At the PBEsol level, Cd1 Na1 [Pmmn, no. 59] (remark: without LO-TO splitting) shows a highest-frequency Γ mode without LO–TO splitting of 205 cm^-1.
At the PET-OMAD-S (machine-learned potential) level, Ga1 In2 P2 Sb1 [P3m1, no. 156] (remark: without LO-TO splitting) shows a highest-frequency Γ mode without LO–TO splitting of 333 cm^-1.
According to PET-MAD-S 1.6 (machine-learned potential), Th1 Zn2 [P6/mmm, no. 191] ([1$\bar{1}$00], [11$\bar{2}$0] shear strain component = +3.6%) (remark: without LO-TO splitting) has a highest-frequency Γ mode without LO–TO splitting of 180 cm^-1.
According to CHGNet 0.3.0 (machine-learned potential), Hg2 Se1 Te1 [R3m, no. 160] (remark: without LO-TO splitting) has a highest-frequency Γ mode without LO–TO splitting of 102 cm^-1.
At the vdW-DF-C09 level, Fe1 Li1 N1 [P6$_3$mc, no. 186] (+1.5% strain applied along the [0001] axis) (remark: without LO-TO splitting) shows a highest-frequency Γ mode without LO–TO splitting of 725 cm^-1.
At the SevenNet-0 (machine-learned potential) level, O5 V1 W1 [Pmc2$_1$, no. 26] (remark: without LO-TO splitting) shows a highest-frequency Γ mode without LO–TO splitting of 929 cm^-1.
At the PBEsol level, Cu1 Ti3 [Pm$\bar{3}$n, no. 223] (remark: without LO-TO splitting) shows a highest-frequency Γ mode without LO–TO splitting of 305 cm^-1.
At the LDA level, cubic antiperovskite lithium oxybromide (remark: without LO-TO splitting) shows a highest-frequency Γ mode without LO–TO splitting of 509 cm^-1.
At the LDA level, lithium metasilicate [Cmc2$_1$, no. 36] (remark: without LO-TO splitting) shows a highest-frequency Γ mode without LO–TO splitting of 1031 cm^-1.
According to SevenNet-0 (machine-learned potential), Al1 O6 Y3 [R3, no. 146] (remark: without LO-TO splitting) has a highest-frequency Γ mode without LO–TO splitting of 616 cm^-1.
At the CHGNet 0.3.0 (machine-learned potential) level, B2 ruthenium aluminide (remark: without LO-TO splitting) shows a highest-frequency Γ mode without LO–TO splitting of 164 cm^-1.
At the PBEsol level, O3-NaScO2 [R-3m] (+3% biaxial strain in the (0001) plane) (remark: without LO-TO splitting) shows a highest-frequency Γ mode without LO–TO splitting of 500 cm^-1.